Simulation summary

When the (Si_Al + V_Al) complex in sapphire (Al2O3) (charge 0, spin 1, about C1 symmetry, nucleus: Al with 6 O at 1.80 to 2.07 Å, 1.94 Å from the atom with the most spin, mean of 2 alike) is calculated with hybrid DFT (HSE06) (remark: the isotropic part lacks core polarization), the aluminum-27 A-tensor principal value closest to zero is -6.58 MHz, the aluminum-27 A-tensor principal value ranked second by magnitude is -8.50 MHz and the largest-magnitude principal value of the ²⁷Al hyperfine tensor is -8.72 MHz.
We ran hybrid DFT (HSE06) on C_N in wurtzite AlN in #186 (charge +1, spin 1, about C1 symmetry, nucleus: Al with 3 N at 1.84 to 1.87 Å and 1 C at 2.06 Å, 2.06 Å from the atom with the most spin) (remark: the isotropic part lacks core polarization) and found that its aluminum-27 A-tensor principal value closest to zero is 7.08 MHz, its aluminum-27 A-tensor principal value ranked second by magnitude is -14.6 MHz and its largest-magnitude principal value of the ²⁷Al hyperfine tensor is -15.0 MHz.